{"formula": "Mg2AgGaTe4", "sg": "I-42m", "xc": "GGA-PBEsol", "incompressibility [GPa]": 42}
{"formula": "BeCd2O3", "sg": "Imm2", "xc": "r²SCAN", "average volume per atom [Å3/atom]": 12.5}
{"formula": "SrTiBr6", "sg": "R-3m", "xc": "rev-vdW-DF2", "me* [m0]": 1.88}
{"formula": "ordered GaSbS1.5Te1.5", "sg": "R-3m", "xc": "optB88-vdW", "DOS within ~0.2 eV of EF [states/eV per atom]": 0.224}